ordered Hf$_{0.5}$Zr$_{0.5}$O$_{2}$ (space group Pc), substitutional carbon on the oxygen site (C$_{\mathrm{O}}$), at an O site coordinated by 1 Hf and 2 Zr (mean distance 2.11 Å), magnetic moment 1 μB in charge state +1 and 0 μB in charge state 0, metastable configuration in charge state +1 by HISS (remark: one charge is never the lowest (negative U); the host also self-traps holes; such values missed their lab check) → emission bandwidth at 0 K for hole capture by a center of charge 0 0.55 eV
clean (0001) surface of ruthenium, surface Ru atom (bonded to 9 Ru, and to Mo of the adsorbate; 0.1 Å below the adsorbate-free surface's top heavy atom) beside intact adsorbed Mo(NtBu)2(NMe2)2, coverage = 0.63/nm2 by r2SCAN ΔSCF on r2SCAN+rVV10 geometries (remark: its lab check passed, but had no case like this; partly dissociated, with a bond stretched by over 18%) → Ru 3d5/2 core-level binding energy (CLBE, Fermi-level reference, aligned to one measured peak) 279.80 eV, Ru 3d5/2 core-level shift with respect to the substrate line -0.20 eV, Ru 3d5/2 XPS shift due to initial-state effects, measured from the substrate's own peak -0.28 eV, screening component of the substrate-referenced ruthenium 3d5/2 binding-energy shift 0.08 eV
LaF$_{3}$(0001) surface, reaction La* + 3 F* + 2 CH3CN(g) → La vacancy + LaF3(CH3CN)2(g) at a top La atom (originally bonded to 9 F), cell area 1.33 nm² by rev-vdW-DF2//r2SCAN+rVV10 (remark: not checked against measurements) → overall reaction energy per removed atom 3.87 eV
reaction 2 Ni(dmap)2(g) + SiH3CH3(g) → Ni2Si(s) + 2 Hdmap(g) + 2 CH3N(CH3)CH2C(CH3)O(g) + 3/2 H2(g) + CH3(g), Hdmap: 1-dimethylamino-2-propanol, dmap: 1-dimethylamino-2-propoxide by rev-vdW-DF2 (remark: this method missed its lab check, putting depositions too far uphill) → ZPE-uncorrected reaction energy (electronic energies only) 0.62 eV, ΔG$_{rxn}$ (200 °C, each gas at 1 bar) -2.92 eV, ΔG$_{rxn}$ (300 °C, each gas at 1 bar) -3.59 eV, ΔG$_{rxn}$ (400 °C, each gas at 1 bar) -4.26 eV
H diffusion into the Si-terminated MnP-type RhSi(011) surface, axes b < a < c, the most weakly bound atom of an adsorbed layer of 10.1 H atoms/nm² (8 per cell), with the others left on the surface, from its most stable site up to 2.15 Å deep to that 2.15 to 4.3 Å deep, no tunneling by rev-vdW-DF2 + harmonic transition-state theory (remark: not checked against measurements) → decimal logarithm of the rate constant k in reciprocal seconds at 200 °C 7.2, decimal logarithm of the rate constant k in reciprocal seconds at 300 °C 8.3, decimal logarithm of the rate constant k in reciprocal seconds at 400 °C 9.1
Pb2ZrTiO6 (space group R3m), Co on Ti's site, in the growth that favours it most, with chemical potentials relative to the elements of -1.77 eV for Co and -8.05 eV for Ti by r2SCAN with HSE06 band edges (remark: not checked against measurements) → E$_{f}$(q = +2, E$_{F}$ = E$_{VBM}$) 1.11 eV, E$_{f}$(q = +1, E$_{F}$ = E$_{VBM}$) 0.93 eV, E$_{f}$(q = 0, E$_{F}$ = E$_{VBM}$) 1.53 eV, E$_{f}$(q = -1, E$_{F}$ = E$_{VBM}$) 2.41 eV, E$_{f}$(q = -2, E$_{F}$ = E$_{VBM}$) 4.43 eV, formation energy with the Fermi level at midgap 0.47 eV
wurtzite (B4) ZnO with a bare (10$\bar{1}$0) surface, surface Zn atom (bonded to 3 O, and to F of the adsorbate; level with the adsorbate-free surface's top heavy atom; Zn-O 1.89 to 2.02 Å, Zn-adsorbate F 2.07 Å) beside reacted HF (split into F (on Zn) and H (on O)), coverage = 0.75/nm2 by r2SCAN ΔSCF on r2SCAN+rVV10 geometries (remark: its lab check passed, but had no case like this; its calibration, in a metal, may not carry over; other products may be lower) → Zn 2p3/2 core ionization energy (relative to the vacuum level of the surface with no adsorbate, calibrated using one experimental peak) 1026.39 eV
initially bare Si(111), with adatoms and rest atoms (2×2), after adsorbing 1.3 F per nm², removal of one surface atom as SiF(g), 1.53 nm² cell by HSE06//r2SCAN+rVV10 (remark: not checked against measurements; an upper bound) → ΔE$_{rem}$ (minimum over sites found, any ligands supplied by the surface) 4.34 eV
alpha-alumina (space group R$\bar{3}$c), substitutional zirconium on the aluminum site neighboring substitutional chlorine on the oxygen site (Zr$_{\mathrm{Al}}$–Cl$_{\mathrm{O}}$), charge 0, spin 1, about C1 symmetry, nucleus: Zr with 5 O at 2.11 to 2.31 Å and 1 Cl at 2.35 Å, part of the defect and with the most spin by DD-PBE0 on HSE06 geometries (remark: hardly checked against measurements for such a metal; the ground state is unsure; the orbital term is left out, and may be large; the isotropic part lacks core polarization) → ⁹¹Zr dipolar hyperfine term T (A∥ = a$_{iso}$ + 2T) -10.5 MHz
amorphous indium zinc oxide with an atomic In:Zn ratio of 5:1, O atom (bonded to 2 In and 1 Zn; 2.79 Å from the defect) at an O vacancy (charge +2; the missing O was bonded to 2 In and 2 Zn; nearest metals Zn at 2.3 Å, In at 2.4 Å, In at 2.4 Å, Zn at 2.7 Å and In at 3.8 Å) by r²SCAN (remark: not checked against measurements; a learned potential made the glass; without the cell's charged background, about 0.2 eV higher per unit of positive charge; with the core hole its sign may differ) → O 1s binding energy shift in the initial-state approximation, relative to the O mean in the pristine film -0.13 eV, initial-state O 1s core-level shift (CLS) from the same atom's binding energy in the pristine structure 0.38 eV
SiO$_{2}$(101) (α-cristobalite, 4.9 single silanols/nm²), band of the symmetric Si-C stretch of CH3 bonded to Si (mixed with the symmetric Si-O stretch of O bonded to two Si; one mode per cell) at the reacting site before the step O-SiMe3* + InMe3 → O-InMe2* + SiMe4 (earlier: SiMe3(NMe2) binds at O-H and loses NMe2 as HNMe2), simulation cell of 1.6 nm² by rev-vdW-DF2 (remark: such values missed their lab check in r2SCAN+rVV10; less sure, as it couples to atoms that were held) → harmonic normal-mode frequency 579 cm^-1
amorphous indium zinc oxide with an atomic In:Zn ratio of 1:5, Zn atom (bonded to 4 O; 2.02 Å from the defect) at an O vacancy holding one H (charge +1; as H on metal; the missing O was bonded to 2 In and 2 Zn; nearest metals Zn at 2.0 Å, Zn at 2.0 Å, In at 2.2 Å, In at 2.9 Å and Zn at 3.2 Å) by r²SCAN (remark: such values missed their lab check; a learned potential made the glass) → zinc-67 quadrupolar coupling C_Q 31.8 MHz, quadrupolar asymmetry parameter η$_{Q}$ 0.05